Simulation summary

AlH3(NMe3) adsorbed on bare Cu(111), coverage 1.14 per nm², intact / rev-vdW-DF2 (remark: the same calculation in r2SCAN+rVV10 missed its lab check; at best metastable, as a reacted form is lower in r2SCAN+rVV10) / adsorption energy, defined as E(adsorbate/surface) − E(surface) − E(free adsorbate): -1.54 eV
a 6-atom Pt cluster on monolayer h-BN, lowest form found, unreacted with the surface / rev-vdW-DF2 (remark: the same calculation in r2SCAN+rVV10 missed its lab check; a cluster changed between flat and heaped in this method; the flat form isn't level) / binding energy per atom relative to isolated adatoms (positive = bound): 1.95 eV / E_(N−1) + E$_{1}$ − E$_{N}$ (adsorbed clusters and isolated adatom): 2.98 eV / E$_{f}$/atom, referenced to the bulk metal: 2.15 eV / energy required to break up into separate 4- and 2-atom clusters on the surface: 3.88 eV / energy required to break up into separate 3- and 3-atom clusters on the surface: 3.66 eV